According to DFT-HSE06, K₄MgS₃ (No. 12) has a theoretical band gap of 3.17 eV.
According to a learned potential, on a structure that the potential relaxed and DFT didn't, Nb₄CN₄ (No. 87) has a MLIP-relaxed volume (no DFT relaxation) of 11.33 A^3/atom, a MLIP formation energy (MLIP-relaxed structure, no DFT relaxation) of -0.921 eV per atom and a machine-learned force field energy above the hull of competing phases (MLFF-optimised geometry, not optimised by DFT) of 212 meV/atom.
At the r2SCAN+rVV10 level, K₄Ti₉Sb₆Te₆ (No. 6) shows a formation energy from the elements of -0.74 eV per atom.
At the DFT-r2SCAN level, Pt₆Cu₃H (No. 59) shows a modulus of rigidity (G) of 51 GPa and an elastic modulus of 143 GPa.
At the DFT-HSE06 level, UO2(SeO3) (P21/m) shows a theoretical minimum direct band gap of 4.12 eV and a theoretical band-gap energy (incl. SOC) of 3.80 eV.
According to DFT-HSE06, CsAcTe₂ (No. 194) has a theoretical minimum direct band gap of 2.90 eV and a theoretical band-gap energy (incl. SOC) of 2.27 eV.
According to r2SCANh, Zn₁₆GaGe₈Si₈As₃₁ (No. 1) has a volume of 21.9 A^3/atom.
According to DFT-HSE06, K4V2O7 (P212121) has a theoretical band gap of 5.42 eV.
According to r2SCAN+U, AgVO₄ (No. 15) has a volume of 14.3 A^3/atom.
According to a learned potential, on a structure that the potential relaxed and DFT didn't, Ti5Fe4Tl2 (Cmmm) has a MLIP-relaxed volume (no DFT relaxation) of 15.29 A^3/atom, a MLIP formation energy (MLIP-relaxed structure, no DFT relaxation) of -0.154 eV per atom and a machine-learned force field energy above the hull of competing phases (MLFF-optimised geometry, not optimised by DFT) of 84 meV/atom.
According to r2SCAN+rVV10, beryllium telluride (BeTe) (No. 186) has a CBM effective mass of 0.40 m₀.
According to OFR2, fluorite-type cobalt disilicide has a density of 5.09 g/cm^3 and a DOS at the Fermi level of 0.33 per eV per atom. Experimentally, it has a density of 4.9 g/cm³ (300 K).